Task: estimate the DFT-r2SCAN result for CuAgAu2 in P4/mmm, No. 123.
Answer: field gradient Vzz (Cu) -0.86 ×10²¹ V/m², field gradient's asymmetry (Cu) 0.00, quadrupole coupling size (Cu) 4.57 MHz, highest NQR line (Cu) 2.29 MHz, field gradient Vzz (Ag) -2.95 ×10²¹ V/m² and field gradient's asymmetry (Ag) 0.00

Task: estimate the DFT-r2SCAN result for Zr3MnRu4 in P4/mmm, No. 123.
Answer: field gradient Vzz (Mn) 0.71 ×10²¹ V/m², field gradient's asymmetry (Mn) 0.48, quadrupole coupling size (Mn) 5.67 MHz and highest NQR line (Mn) 1.63 MHz

Task: estimate the DFT-r2SCAN result for CaSc3Pd4 in R-3m.
Answer: nearest neighbours (Sc–Pd) 2.71 Å and nearest neighbours (Ca–Pd) 2.98 Å

Task: estimate the DFT-r2SCAN result for La2Co3RuAs4 in P-4m2.
Answer: mean Bader charge (La) 1.53 e, mean Bader charge (Co) -0.09 e, mean Bader charge (Ru) -0.37 e and mean Bader charge (As) -0.61 e

Task: estimate the DFT-r2SCAN result for NaAg2AlF8 in C2/m, No. 12.
Answer: volume 13.3 Å³ per atom

Q: What does DFT-r2SCAN give for Mo2Pt in I4_1/amd, No. 141?
A: The states at the Fermi level is 0.89 per eV per atom.

Task: estimate the DFT-r2SCAN result for Sc4Co2Au in R-3m, No. 166.
Answer: volume 18.3 Å³ per atom

Q: What does DFT-r2SCAN give for Ca3Ni7Zn2 in R-3m, No. 166?
A: The permittivity at 633 nm (ε1) is -6.8 and the permittivity at 633 nm (ε2) is 16.

Task: estimate the DFT-r2SCAN result for Y4C2BiS in P-6m2, No. 187.
Answer: mean Bader basin volume (Y) 15.1 Å³, mean Bader basin volume (C) 21.1 Å³, mean Bader basin volume (Bi) 38.7 Å³ and mean Bader basin volume (S) 26.9 Å³

Task: estimate the DFT-r2SCAN result for V6PdGa in Pm-3, No. 200.
Answer: nearest neighbours (V–V) 2.39 Å, nearest neighbours (V–Ga) 2.68 Å and nearest neighbours (V–Pd) 2.68 Å

Task: estimate the r2SCAN + SOC result for NaTlCa2Cl6 in R3, No. 146.
Answer: valence spin splitting 3 meV, conduction spin splitting 42 meV and conduction spin splitting coefficient α 0.28 eV Å

Task: estimate the DFT-r2SCAN result for BaGa2O(BO3)2 in R32, No. 155.
Answer: distance to the next valence band 0.00 eV

Task: estimate the DFT-r2SCAN result for Pd3AuGa2 in Ibam.
Answer: mean interband ε2 from 800 to 2500 nm 20

Q: What does r2SCAN+rVV10 give for PtRhS4 in C2/m, No. 12?
A: The states at the Fermi level is 0.27 per eV per atom.

Q: What does r2SCAN + SOC give for Mg4Zn3Sb2O12 in C2/c, No. 15?
A: The valence spin splitting is 0.00 meV, the valence spin splitting coefficient α is 0.00 eV Å, the conduction spin splitting is 0.00 meV and the conduction spin splitting coefficient α is 0.00 eV Å.

Q: What does DFT-r2SCAN give for ZnSO4 in I-4, No. 82?
A: The shear modulus is 10.0 GPa, the Young's modulus is 25.5 GPa, the Poisson ratio is 0.27, the density is 2.99 g/cm³, the hydrostatic bulk modulus is 17.6 GPa and the universal anisotropy index is 1.4.
Experimentally, ZnSO4 (orthorhombic, Pnma) has a density of 3.8 g/cm³ (298 K).